Relaxed structures from a DFT study of Al(dmap)Cl adsorbed on Al-terminated NiAl(100)

They can include metastable forms and reference structures, such as a clean host or a free molecule. Learned potentials proposed many of the starting structures, and made any amorphous part.

A slab (Al49C5ClH12NNi36O), relaxed in rev-vdW-DF2 with the first 48 atoms held:
105
Lattice="10.3862 0 0 -3.9947 9.5872 0 0 0 27.5" pbc="T T F"
Al 1.997 0.4 6
Al 5.992 1.198 6
Al -0.399 1.997 6
Al 3.595 2.796 6
Al 7.59 3.595 6
Al 1.198 4.394 6
Al 5.193 5.193 6
Al -1.198 5.992 6
Al 2.796 6.791 6
Al 6.791 7.59 6
Al 0.399 8.389 6
Al 4.394 9.188 6
Ni 0 0 7.44
Ni 3.995 0.799 7.44
Ni 7.989 1.598 7.44
Ni 1.598 2.397 7.44
Ni 5.593 3.196 7.44
Ni -0.799 3.995 7.44
Ni 3.196 4.794 7.44
Ni 7.19 5.593 7.44
Ni 0.799 6.392 7.44
Ni 4.794 7.19 7.44
Ni -1.598 7.989 7.44
Ni 2.397 8.788 7.44
Al 1.997 0.4 8.881
Al 5.992 1.198 8.881
Al -0.399 1.997 8.881
Al 3.595 2.796 8.881
Al 7.59 3.595 8.881
Al 1.198 4.394 8.881
Al 5.193 5.193 8.881
Al -1.198 5.992 8.881
Al 2.796 6.791 8.881
Al 6.791 7.59 8.881
Al 0.399 8.389 8.881
Al 4.394 9.188 8.881
Ni 0 0 10.321
Ni 3.995 0.799 10.321
Ni 7.989 1.598 10.321
Ni 1.598 2.397 10.321
Ni 5.593 3.196 10.321
Ni -0.799 3.995 10.321
Ni 3.196 4.794 10.321
Ni 7.19 5.593 10.321
Ni 0.799 6.392 10.321
Ni 4.794 7.19 10.321
Ni -1.598 7.989 10.321
Ni 2.397 8.788 10.321
Al -1.197 6 11.736
Al 6.791 7.601 11.736
Al 2.014 0.415 11.784
Al 5.995 1.202 11.787
Al -0.411 1.998 11.774
Al 3.601 2.796 11.777
Al 7.565 3.575 11.769
Al 1.206 4.376 11.757
Al 5.186 5.167 11.764
Al 2.806 6.793 11.77
Al 0.409 8.409 11.782
Al 4.386 9.2 11.774
Ni 7.194 5.614 13.147
Ni 0.007 0 13.204
Ni -0.843 4.026 13.167
Ni 0.803 6.365 13.153
Ni 4.837 7.174 13.165
Ni -1.606 8.002 13.156
Ni 4.024 0.826 13.325
Ni 7.988 1.593 13.331
Ni 1.605 2.379 13.267
Ni 5.565 3.164 13.341
Ni 3.186 4.798 13.287
Ni 2.391 8.796 13.268
Al -0.393 2.029 14.615
Al 3.535 2.846 14.647
Al 7.595 3.664 14.596
Al 1.124 4.421 14.577
Al 5.23 5.231 14.598
Al -1.223 6.011 14.603
Al 2.817 6.797 14.629
Al 6.817 7.574 14.611
Al 0.371 8.244 14.642
Al 4.449 9.122 14.61
Al 1.925 0.336 14.714
Al 6.055 1.168 14.692
Al 3.811 0.455 16.473
O 5.628 1.01 16.512
Cl 3.374 2.869 17.011
H 8.189 1.756 17.217
H 2.844 9.302 17.577
C 6.362 0.707 17.716
H 1.238 7.759 17.846
C 7.423 1.751 18.006
H 6.972 2.753 18.062
H -0.489 7.477 18.12
N 0.128 9.479 18.444
C 0.391 8.016 18.495
C 5.331 0.663 18.848
H -1.908 9.252 18.948
H 7.924 1.525 18.962
H 5.005 1.692 19.063
C 2.967 0.211 19.314
H 2.761 1.287 19.27
H 0.606 7.717 19.537
H 5.773 0.229 19.763
H -0.817 9.5 20.355

A slab (Al49C5ClH12NNi36O), relaxed in rev-vdW-DF2 with the first 48 atoms held:
105
Lattice="10.3862 0 0 -3.9947 9.5872 0 0 0 27.5" pbc="T T F"
Al 1.997 0.4 6
Al 5.992 1.198 6
Al -0.399 1.997 6
Al 3.595 2.796 6
Al 7.59 3.595 6
Al 1.198 4.394 6
Al 5.193 5.193 6
Al -1.198 5.992 6
Al 2.796 6.791 6
Al 6.791 7.59 6
Al 0.399 8.389 6
Al 4.394 9.188 6
Ni 0 0 7.44
Ni 3.995 0.799 7.44
Ni 7.989 1.598 7.44
Ni 1.598 2.397 7.44
Ni 5.593 3.196 7.44
Ni -0.799 3.995 7.44
Ni 3.196 4.794 7.44
Ni 7.19 5.593 7.44
Ni 0.799 6.392 7.44
Ni 4.794 7.19 7.44
Ni -1.598 7.989 7.44
Ni 2.397 8.788 7.44
Al 1.997 0.4 8.881
Al 5.992 1.198 8.881
Al -0.399 1.997 8.881
Al 3.595 2.796 8.881
Al 7.59 3.595 8.881
Al 1.198 4.394 8.881
Al 5.193 5.193 8.881
Al -1.198 5.992 8.881
Al 2.796 6.791 8.881
Al 6.791 7.59 8.881
Al 0.399 8.389 8.881
Al 4.394 9.188 8.881
Ni 0 0 10.321
Ni 3.995 0.799 10.321
Ni 7.989 1.598 10.321
Ni 1.598 2.397 10.321
Ni 5.593 3.196 10.321
Ni -0.799 3.995 10.321
Ni 3.196 4.794 10.321
Ni 7.19 5.593 10.321
Ni 0.799 6.392 10.321
Ni 4.794 7.19 10.321
Ni -1.598 7.989 10.321
Ni 2.397 8.788 10.321
Al 3.595 2.808 11.735
Al 1.201 4.407 11.738
Al 1.973 0.377 11.773
Al 5.999 1.181 11.755
Al -0.404 1.968 11.759
Al 7.598 3.6 11.769
Al 5.2 5.214 11.785
Al -1.207 6.004 11.769
Al 2.813 6.805 11.787
Al 6.794 7.593 11.789
Al 0.387 8.39 11.774
Al 4.402 9.184 11.776
Ni 5.595 3.174 13.149
Ni 3.947 0.839 13.16
Ni 1.603 2.414 13.15
Ni -0.752 3.968 13.152
Ni 3.189 4.809 13.166
Ni 0.804 6.399 13.213
Ni 7.984 1.603 13.277
Ni 7.172 5.607 13.275
Ni 4.826 7.211 13.334
Ni -1.602 7.98 13.341
Ni 2.41 8.771 13.261
Ni 6.37 9.556 13.336
Al 2.006 0.465 14.616
Al 5.921 1.228 14.568
Al -0.362 2.034 14.595
Al 3.571 2.813 14.6
Al 7.611 3.596 14.626
Al 1.222 4.379 14.609
Al -1.153 5.911 14.576
Al 0.407 8.437 14.605
Al 4.339 9.239 14.638
Al 5.171 5.038 14.663
Al 2.717 6.736 14.723
Al 6.853 7.574 14.713
Al 4.593 6.823 16.482
O 6.413 7.371 16.527
Cl 4.202 9.297 16.974
H -1.515 8.334 17.33
H -1.517 6.557 17.485
H 4.843 4.218 17.885
C -1.926 7.492 17.904
C 6.947 7.496 17.86
H 6.778 5.387 18.183
H 6.569 8.451 18.273
H 3.294 4.854 18.49
N 4.88 6.256 18.47
C 4.382 4.866 18.643
C 6.366 6.307 18.628
H -1.585 7.588 18.947
H 3.139 7.192 19.221
H 4.629 8.145 19.411
C 4.21 7.135 19.459
H 4.621 4.503 19.657
H 6.632 6.339 19.699
H 4.342 6.723 20.474

A slab (Al49C5ClH12NNi36O), relaxed in rev-vdW-DF2 with the first 48 atoms held:
105
Lattice="10.3862 0 0 -3.9947 9.5872 0 0 0 27.5" pbc="T T F"
Al 1.997 0.4 6
Al 5.992 1.198 6
Al -0.399 1.997 6
Al 3.595 2.796 6
Al 7.59 3.595 6
Al 1.198 4.394 6
Al 5.193 5.193 6
Al -1.198 5.992 6
Al 2.796 6.791 6
Al 6.791 7.59 6
Al 0.399 8.389 6
Al 4.394 9.188 6
Ni 0 0 7.44
Ni 3.995 0.799 7.44
Ni 7.989 1.598 7.44
Ni 1.598 2.397 7.44
Ni 5.593 3.196 7.44
Ni -0.799 3.995 7.44
Ni 3.196 4.794 7.44
Ni 7.19 5.593 7.44
Ni 0.799 6.392 7.44
Ni 4.794 7.19 7.44
Ni -1.598 7.989 7.44
Ni 2.397 8.788 7.44
Al 1.997 0.4 8.881
Al 5.992 1.198 8.881
Al -0.399 1.997 8.881
Al 3.595 2.796 8.881
Al 7.59 3.595 8.881
Al 1.198 4.394 8.881
Al 5.193 5.193 8.881
Al -1.198 5.992 8.881
Al 2.796 6.791 8.881
Al 6.791 7.59 8.881
Al 0.399 8.389 8.881
Al 4.394 9.188 8.881
Ni 0 0 10.321
Ni 3.995 0.799 10.321
Ni 7.989 1.598 10.321
Ni 1.598 2.397 10.321
Ni 5.593 3.196 10.321
Ni -0.799 3.995 10.321
Ni 3.196 4.794 10.321
Ni 7.19 5.593 10.321
Ni 0.799 6.392 10.321
Ni 4.794 7.19 10.321
Ni -1.598 7.989 10.321
Ni 2.397 8.788 10.321
Al 2.009 0.4 11.746
Al -0.396 2 11.744
Al 5.989 1.185 11.784
Al 3.59 2.818 11.766
Al 7.591 3.591 11.758
Al 1.211 4.409 11.781
Al 5.183 5.198 11.792
Al -1.179 5.988 11.78
Al 2.784 6.803 11.791
Al 6.774 7.576 11.756
Al 0.413 8.389 11.781
Al 4.379 9.166 11.775
Ni 0.013 0.008 13.156
Ni 3.975 0.834 13.23
Ni 8.009 1.589 13.183
Ni 1.583 2.368 13.217
Ni 5.603 3.201 13.243
Ni -0.796 3.966 13.209
Ni 7.207 5.569 13.235
Ni -1.618 7.988 13.182
Ni 3.203 4.871 13.321
Ni 4.753 7.164 13.308
Ni 0.821 6.408 13.353
Ni 2.398 8.778 13.36
Al 1.974 0.387 14.615
Al 6.004 1.226 14.638
Al -0.397 1.97 14.629
Al 3.578 2.818 14.575
Al 7.631 3.554 14.623
Al 1.175 4.343 14.592
Al -1.213 5.981 14.636
Al 6.797 7.607 14.561
Al 0.324 8.441 14.594
Al 4.452 9.229 14.608
Al 5.304 5.158 14.705
Al 2.779 6.823 14.76
O 2.932 6.565 16.649
Al 4.263 5.29 16.984
H 0.559 7.889 17.222
H 5.209 8.175 17.27
H 2.951 8.498 17.393
C 2.633 7.492 17.729
H 6.627 7.242 17.796
Cl 3.355 3.666 18.143
C 1.153 7.5 18.064
C 5.658 7.646 18.122
H 0.807 6.48 18.289
N 4.783 6.532 18.564
H 0.965 8.151 18.932
C 3.442 7.045 18.956
H 5.812 8.357 18.952
H 6.393 5.426 19.364
H 2.916 6.216 19.453
C 5.429 5.834 19.7
H 3.545 7.881 19.67
H 4.79 5.01 20.036
H 5.606 6.542 20.527

A slab (Al49C5ClH12NNi36O), relaxed in rev-vdW-DF2 with the first 48 atoms held:
105
Lattice="10.3862 0 0 -3.9947 9.5872 0 0 0 27.5" pbc="T T F"
Al 1.997 0.4 6
Al 5.992 1.198 6
Al -0.399 1.997 6
Al 3.595 2.796 6
Al 7.59 3.595 6
Al 1.198 4.394 6
Al 5.193 5.193 6
Al -1.198 5.992 6
Al 2.796 6.791 6
Al 6.791 7.59 6
Al 0.399 8.389 6
Al 4.394 9.188 6
Ni 0 0 7.44
Ni 3.995 0.799 7.44
Ni 7.989 1.598 7.44
Ni 1.598 2.397 7.44
Ni 5.593 3.196 7.44
Ni -0.799 3.995 7.44
Ni 3.196 4.794 7.44
Ni 7.19 5.593 7.44
Ni 0.799 6.392 7.44
Ni 4.794 7.19 7.44
Ni -1.598 7.989 7.44
Ni 2.397 8.788 7.44
Al 1.997 0.4 8.881
Al 5.992 1.198 8.881
Al -0.399 1.997 8.881
Al 3.595 2.796 8.881
Al 7.59 3.595 8.881
Al 1.198 4.394 8.881
Al 5.193 5.193 8.881
Al -1.198 5.992 8.881
Al 2.796 6.791 8.881
Al 6.791 7.59 8.881
Al 0.399 8.389 8.881
Al 4.394 9.188 8.881
Ni 0 0 10.321
Ni 3.995 0.799 10.321
Ni 7.989 1.598 10.321
Ni 1.598 2.397 10.321
Ni 5.593 3.196 10.321
Ni -0.799 3.995 10.321
Ni 3.196 4.794 10.321
Ni 7.19 5.593 10.321
Ni 0.799 6.392 10.321
Ni 4.794 7.19 10.321
Ni -1.598 7.989 10.321
Ni 2.397 8.788 10.321
Al -1.202 5.989 11.744
Al 6.779 7.589 11.746
Al 2.014 0.413 11.756
Al 6.005 1.186 11.791
Al -0.419 2.002 11.78
Al 3.605 2.791 11.792
Al 7.577 3.581 11.781
Al 1.197 4.398 11.758
Al 5.198 5.171 11.766
Al 2.799 6.804 11.784
Al 0.415 8.411 11.775
Al 4.38 9.188 11.781
Ni 0.021 0.002 13.182
Ni 1.581 2.42 13.236
Ni -0.802 4.024 13.209
Ni 3.185 4.789 13.243
Ni 7.205 5.621 13.217
Ni 0.779 6.401 13.183
Ni 4.813 7.155 13.23
Ni -1.611 7.981 13.156
Ni 4.035 0.826 13.307
Ni 5.586 3.119 13.32
Ni 7.968 1.581 13.352
Ni 2.395 8.798 13.36
Al 1.991 0.382 14.562
Al -0.386 2.008 14.636
Al 7.614 3.646 14.591
Al 1.157 4.435 14.624
Al 5.21 5.171 14.574
Al -1.201 6.019 14.629
Al 2.784 6.763 14.638
Al 6.814 7.603 14.615
Al 0.342 8.348 14.609
Al 4.469 9.135 14.594
Al 3.484 2.831 14.704
Al 6.009 1.166 14.76
O 5.857 1.428 16.649
Al 4.53 2.708 16.981
H 8.224 0.09 17.224
H -0.42 9.417 17.275
H 1.834 9.084 17.399
C 6.153 0.502 17.731
H 2.161 0.769 17.802
C 3.129 0.362 18.127
C 7.633 0.487 18.064
Cl 5.444 4.336 18.131
H 7.986 1.506 18.284
N 4.009 1.474 18.566
H 3.824 9.427 18.936
C 5.349 0.957 18.957
H -1.021 9.239 18.959
H 2.405 2.587 19.366
H 5.878 1.787 19.45
H 5.244 0.125 19.676
C 3.367 2.177 19.702
H 4.01 2.999 20.034
H 3.19 1.472 20.531

A slab (Al49C5ClH12NNi36O), relaxed in rev-vdW-DF2 with the first 48 atoms held:
105
Lattice="10.3862 0 0 -3.9947 9.5872 0 0 0 27.5" pbc="T T F"
Al 1.997 0.4 6
Al 5.992 1.198 6
Al -0.399 1.997 6
Al 3.595 2.796 6
Al 7.59 3.595 6
Al 1.198 4.394 6
Al 5.193 5.193 6
Al -1.198 5.992 6
Al 2.796 6.791 6
Al 6.791 7.59 6
Al 0.399 8.389 6
Al 4.394 9.188 6
Ni 0 0 7.44
Ni 3.995 0.799 7.44
Ni 7.989 1.598 7.44
Ni 1.598 2.397 7.44
Ni 5.593 3.196 7.44
Ni -0.799 3.995 7.44
Ni 3.196 4.794 7.44
Ni 7.19 5.593 7.44
Ni 0.799 6.392 7.44
Ni 4.794 7.19 7.44
Ni -1.598 7.989 7.44
Ni 2.397 8.788 7.44
Al 1.997 0.4 8.881
Al 5.992 1.198 8.881
Al -0.399 1.997 8.881
Al 3.595 2.796 8.881
Al 7.59 3.595 8.881
Al 1.198 4.394 8.881
Al 5.193 5.193 8.881
Al -1.198 5.992 8.881
Al 2.796 6.791 8.881
Al 6.791 7.59 8.881
Al 0.399 8.389 8.881
Al 4.394 9.188 8.881
Ni 0 0 10.321
Ni 3.995 0.799 10.321
Ni 7.989 1.598 10.321
Ni 1.598 2.397 10.321
Ni 5.593 3.196 10.321
Ni -0.799 3.995 10.321
Ni 3.196 4.794 10.321
Ni 7.19 5.593 10.321
Ni 0.799 6.392 10.321
Ni 4.794 7.19 10.321
Ni -1.598 7.989 10.321
Ni 2.397 8.788 10.321
Al 1.998 0.407 11.737
Al -0.398 2.009 11.739
Al 6.002 1.2 11.768
Al 3.602 2.813 11.78
Al 7.585 3.606 11.771
Al 1.211 4.408 11.785
Al 5.195 5.197 11.779
Al -1.206 5.991 11.776
Al 2.796 6.792 11.775
Al 6.769 7.572 11.768
Al 0.408 8.368 11.758
Al 4.387 9.166 11.763
Ni 4.002 0.772 13.149
Ni 0.005 0.017 13.154
Ni 8.032 1.583 13.165
Ni 1.589 2.407 13.163
Ni -0.789 3.998 13.216
Ni -1.638 8.016 13.165
Ni 5.585 3.201 13.259
Ni 3.218 4.819 13.307
Ni 7.195 5.586 13.313
Ni 0.8 6.366 13.283
Ni 4.768 7.172 13.323
Ni 2.387 8.798 13.289
Al 1.978 0.413 14.6
Al 6.009 1.209 14.631
Al -0.373 1.981 14.613
Al 3.566 2.655 14.646
Al 7.641 3.531 14.602
Al -1.204 6.023 14.632
Al 2.744 6.842 14.636
Al 6.799 7.65 14.605
Al 0.327 8.416 14.579
Al 4.431 9.227 14.6
Al 1.142 4.325 14.728
Al 5.249 5.174 14.651
Al 3.031 4.469 16.503
O 4.857 4.986 16.462
Cl 2.612 6.85 17.005
H 6.602 4.161 17.199
C 5.68 4.644 17.591
H 6.756 6.501 17.716
H 2.987 1.804 17.787
H 5.072 2.603 17.811
C 4.93 3.545 18.364
N 3.451 3.776 18.419
C 6.088 5.898 18.35
C 2.751 2.478 18.622
H 1.667 2.654 18.631
H 5.226 6.529 18.608
H 6.635 5.63 19.268
H 5.331 3.42 19.385
H 3.578 5.659 19.4
C 3.071 4.698 19.517
H 1.987 4.869 19.48
H 3.063 2.026 19.579
H 3.34 4.252 20.489
